Computed values

- KAcSe₂ in #166: PBEsol (remark: without LO-TO splitting) highest Γ-point phonon frequency 146 cm-1